Simulation summary

Q: What does r2SCAN+U give for Ac2Ti3O9 (P4/mmm)?
A: The net magnetic moment is 0.00 μB/atom.

Task: estimate the r2SCAN meta-GGA result for Mn2PtO6 (C2/m).
Answer: formation energy -1.53 eV/atom

Q: What does DFT (PBE) give for Li3Si (Cm)?
A: The density is 1.27 g/cm³, the energy above competing phases is 52 meV/atom, the cohesive energy is 2.56 eV/atom and the states at Fermi level is 0.32 per eV per atom.

Task: estimate the DFT (PBE) result for LaPtAuSn (F-43m).
Answer: volume 22.9 Å³/atom

Task: estimate the r2SCAN meta-GGA result for LiAu7 (Im-3m).
Answer: formation energy -0.13 eV/atom

Q: What does r2SCAN meta-GGA give for Sn2OTe (P21/m)?
A: The electronic permittivity by r2SCAN is 13.67.

Task: estimate the HSEsol result for rhombohedral germanium telluride.
Answer: formation energy -0.06 eV/atom
Experiment gives it a formation enthalpy of -32.64 kJ/mol (298 K).

Task: estimate the r2SCAN+U result for K3CoO4 (Pnma).
Answer: bulk modulus 38 GPa